DFT-r2SCAN run on Cr3Si-type Mo3Al, +1.5% (111) biaxial strain finished: volume = 15.4 A^3/atom